First-principles data

GeCO4 (F-43m) | r²SCAN | frequency of the lowest Γ-point optical mode (negative values denote imaginary frequencies) -253.6 cm⁻¹
wurtzite InAs (P63mc) | PET-OMat-S (machine-learned potential) | frequency of the lowest Γ-point optical mode (negative values denote imaginary frequencies) 40.68 cm⁻¹
Hg$_{2}$Bi (P6/mmm) | PET-OMAD-S (machine-learned potential) (remark: doubtful: it relaxed to a cell whose proportions differ from the given one's by over 8%) | frequency of the lowest Γ-point optical mode (negative values denote imaginary frequencies) -31.72 cm⁻¹
In$_{2}$GaAs$_{3}$ (I$\bar{4}$m2), keeping the In$_{2}$GaSb$_{3}$ lattice | GGA-PBEsol | frequency of the lowest Γ-point optical mode (negative values denote imaginary frequencies) 50.03 cm⁻¹
V6FeAu (Pm-3) | SevenNet-l3i5 (machine-learned potential) | frequency of the lowest Γ-point optical mode (negative values denote imaginary frequencies) 131.2 cm⁻¹
MnFeNi6 (P4/mmm) | MEAM (force field) | frequency of the lowest Γ-point optical mode (negative values denote imaginary frequencies) 142.6 cm⁻¹
GaAs, uniaxial [110] strain of +4.5% | r²SCAN+rVV10 | frequency of the lowest Γ-point optical mode (negative values denote imaginary frequencies) 253.1 cm⁻¹
Ca2SbPO6 (Fm-3m), at 8 GPa | MACE-MPA-0 (machine-learned potential) | frequency of the lowest Γ-point optical mode (negative values denote imaginary frequencies) -229.1 cm⁻¹
Al$_{2}$PAs (P$\bar{4}$m2) | PET-OMAD-S (machine-learned potential) | frequency of the lowest Γ-point optical mode (negative values denote imaginary frequencies) 108.3 cm⁻¹
GeSb$_{2}$SeTe$_{3}$ (Imm2) | PET-OMAD-S (machine-learned potential) | frequency of the lowest Γ-point optical mode (negative values denote imaginary frequencies) -92.37 cm⁻¹
NiPtAu$_{2}$ (P$\bar{6}$m2) | MACE-MPA-0 (machine-learned potential) | frequency of the lowest Γ-point optical mode (negative values denote imaginary frequencies) 29.51 cm⁻¹
GaYBN3 (P3m1) | SevenNet-l3i5 (machine-learned potential) | frequency of the lowest Γ-point optical mode (negative values denote imaginary frequencies) -284.8 cm⁻¹
InGaAlP$_{3}$ (Cm), uniaxial [010] strain of -1.5% | GGA-PBE | frequency of the lowest Γ-point optical mode (negative values denote imaginary frequencies) 78.85 cm⁻¹ | mean electronic dielectric constant ε$_{∞}$ 9.881 | orientationally averaged refractive index in the long-wavelength limit 3.143
zinc-blende CdS, +1.5% biaxial strain in (111), no Poisson relaxation | GGA-PBE | frequency of the lowest Γ-point optical mode (negative values denote imaginary frequencies) 203.2 cm⁻¹
tetragonal BiOCl (P4/nmm), at 8 GPa | PBE+D3(BJ) | frequency of the lowest Γ-point optical mode (negative values denote imaginary frequencies) 81.10 cm⁻¹
PbSnCl6 (R3) | PET-OMat-S+D3(BJ) (machine-learned potential) | frequency of the lowest Γ-point optical mode (negative values denote imaginary frequencies) 40.53 cm⁻¹
PbSe, atomically thin sheet, isotropic in-plane strain of +2% | DFT-LDA | frequency of the lowest Γ-point optical mode (negative values denote imaginary frequencies) -30.26 cm⁻¹
CdInAlO4 (R3m) | GGA-PBEsol | frequency of the lowest Γ-point optical mode (negative values denote imaginary frequencies) 68.67 cm⁻¹
In$_{3}$P$_{2}$As (I$\bar{4}$m2) | PBE+D3(BJ) | frequency of the lowest Γ-point optical mode (negative values denote imaginary frequencies) 51.66 cm⁻¹
YAlN2 (P4/mmm), on the lattice of ScAlN2 | GGA-PBEsol | frequency of the lowest Γ-point optical mode (negative values denote imaginary frequencies) -383.6 cm⁻¹
NbBGe$_{2}$ (P3m1) | PET-OMat-S (machine-learned potential) | frequency of the lowest Γ-point optical mode (negative values denote imaginary frequencies) 118.2 cm⁻¹
Li5AsO (F-43m) | MACE-MPA-0 (machine-learned potential) | frequency of the lowest Γ-point optical mode (negative values denote imaginary frequencies) -160.4 cm⁻¹
NbSiC2 (R3m) | PET-OMat-S (machine-learned potential) | frequency of the lowest Γ-point optical mode (negative values denote imaginary frequencies) 147.9 cm⁻¹
Hf$_{4}$ZrN$_{5}$ (R$\bar{3}$m) | PET-MAD-S 1.6 (machine-learned potential) | frequency of the lowest Γ-point optical mode (negative values denote imaginary frequencies) 79.34 cm⁻¹
BaCaGe$_{2}$O$_{6}$ (P4/mmm) | MACE-MPA-0 (machine-learned potential) | frequency of the lowest Γ-point optical mode (negative values denote imaginary frequencies) 69.69 cm⁻¹
Si$_{3}$Ge$_{5}$ (P$\bar{4}$3m) | GFN1-xTB (tight binding) | frequency of the lowest Γ-point optical mode (negative values denote imaginary frequencies) 69.55 cm⁻¹
In$_{3}$As$_{2}$Sb (Cm) | SevenNet-0 (machine-learned potential) | frequency of the lowest Γ-point optical mode (negative values denote imaginary frequencies) 37.88 cm⁻¹
Zr2TiTaSi8 (P2) | MACE-MPA-0 (machine-learned potential) | frequency of the lowest Γ-point optical mode (negative values denote imaginary frequencies) 101.7 cm⁻¹
TiSiO$_{4}$ (Cmmm) | rigid-ion Morse (force field) | frequency of the lowest Γ-point optical mode (negative values denote imaginary frequencies) 37.90 cm⁻¹
SnZn$_{4}$SSe$_{4}$ (C2/m) | PET-OMat-S (machine-learned potential) | frequency of the lowest Γ-point optical mode (negative values denote imaginary frequencies) -64.59 cm⁻¹
BAlN$_{2}$ (P3m1) | PET-OMAD-S (machine-learned potential) | frequency of the lowest Γ-point optical mode (negative values denote imaginary frequencies) 295.9 cm⁻¹
tetragonal perovskite KNbO$_{3}$ | PBEsol+D3(BJ) | frequency of the lowest Γ-point optical mode (negative values denote imaginary frequencies) -101.8 cm⁻¹ | mean electronic dielectric constant ε$_{∞}$ 5.877 | orientationally averaged refractive index in the long-wavelength limit 2.424 | optical birefringence (extraordinary minus ordinary) -0.175 [observed: KNbO3 (Amm2): electronic permittivity 4.69, refractive index 2.2 (single crystal, at 633 nm), size of the birefringence 0.1478 (single crystal)]